DFT results

## reaction Rh(hfac)(CO)2(g) + 10/3 O3(g) + 5/2 H2(g) → Rh(s) + 7 CO2(g) + 6 HF(g), hfac: hexafluoroacetylacetonate
RPBE//rev-vdW-DF2 results
remark: this method missed its lab check, putting depositions too far uphill
electronic reaction energy ΔEr: -29.95 eV
Gibbs reaction energy at 200 °C, all gases at 1 bar each: -33.85 eV
Gibbs reaction energy at 300 °C, all gases at 1 bar each: -34.74 eV
Gibbs reaction energy at 400 °C, all gases at 1 bar each: -35.61 eV

## reaction Ni(dmap)2(g) + AlH3(N(CH3)3)(g) → NiAl(s) + 2 CH3N(CH3)CH2C(CH3)O(g) + N(CH3)3(g) + 5/2 H2(g), dmap: 1-dimethylamino-2-propoxide
optB88-vdW//rev-vdW-DF2 results
remark: this method missed its lab check, putting depositions too far uphill
electronic reaction energy ΔEr: 0.04 eV
Gibbs reaction energy at 200 °C, all gases at 1 bar each: -3.09 eV
Gibbs reaction energy at 300 °C, all gases at 1 bar each: -3.66 eV
Gibbs reaction energy at 400 °C, all gases at 1 bar each: -4.24 eV

## the reaction Cu(acac)2(g) + H2(g) → Cu(s) + Hacac(g) + CH3CCH(g) + CH2CO(g) + H2O(g), Hacac: acetylacetone (enol), acac: acetylacetonate
optB88-vdW//rev-vdW-DF2 results
remark: this method missed its lab check, putting depositions too far uphill
electronic reaction energy ΔEr: 2.26 eV
Gibbs reaction energy at 200 °C, all gases at 1 bar each: 0.42 eV
Gibbs reaction energy at 300 °C, all gases at 1 bar each: 0.06 eV
Gibbs reaction energy at 400 °C, all gases at 1 bar each: -0.30 eV

## reaction Pt(CH3)2(cod)(g) + CH3CH(CH3)OH(g) → Pt(s) + CH3C(CH3)O(g) + 5 C2H2(g) + 5 H2(g), cod: 1,5-cyclooctadiene
RPBE//rev-vdW-DF2 results
remark: this method missed its lab check, putting depositions too far uphill
electronic reaction energy ΔEr: 12.02 eV
Gibbs reaction energy at 200 °C, all gases at 1 bar each: 4.06 eV
Gibbs reaction energy at 300 °C, all gases at 1 bar each: 2.71 eV
Gibbs reaction energy at 400 °C, all gases at 1 bar each: 1.35 eV